Calculated properties

When NaAgHgGeSSe3 (P1) is calculated with GGA-PBEsol, the calculated lowest direct band-gap energy E_dir is 0.397 eV. When AsGaNa (C2/m, No. 12) is calculated with PBEsol+D3, the calculated lowest direct band-gap energy E_dir is 0.443 eV. We ran DD-RSH-CAM on CuORb (I4/mmm, No. 139) and found that its calculated lowest direct band-gap energy E_dir is 4.321 eV. We ran M06 on Ir4Sb4Se3S (R3) (on the lattice of Ir4Bi4Se3S) and found that its calculated lowest direct band-gap energy E_dir is 2.935 eV. When O5Sb2 (Fdd2, No. 43) ((001) biaxial strain, ε = +1%) is calculated with r²SCAN, the calculated lowest direct band-gap energy E_dir is 1.712 eV. When Ga2S2Se (Cc) (-3% biaxial strain in the (001) plane, other dimensions held) is calculated with HSE, the calculated lowest direct band-gap energy E_dir is 2.831 eV, the E(ε) − E(0) is 9.911 meV atom⁻¹ and the direction-averaged in-plane stress σip (positive for tension) is -2.482 GPa. We ran mBEEF on As6Ga5In3P2 (R3m, No. 160) ((0001) biaxial strain, ε = -0.8%) and found that its calculated lowest direct band-gap energy E_dir is 0.255 eV. We ran r2SCAN+rVV10 on SrB2ZrS3O3 (P1) and found that its calculated lowest direct band-gap energy E_dir is 2.737 eV. We ran PBE0 on AlN2Sc (R-3m, No. 166) (P = 10 GPa) and found that its calculated lowest direct band-gap energy E_dir is 4.625 eV. When BaFGeSc (P4/nmm, No. 129) is calculated with DD-r2SCANH, the calculated lowest direct band-gap energy E_dir is 1.691 eV. We ran DSH on AlIrLi2O4 (P2/m, No. 10) ((100) biaxial strain, ε = +2%) and found that its calculated lowest direct band-gap energy E_dir is 5.138 eV. We ran GGA-PBEsol on Al2GaN4Sc (Cmmm, No. 65) and found that its calculated lowest direct band-gap energy E_dir is 2.222 eV.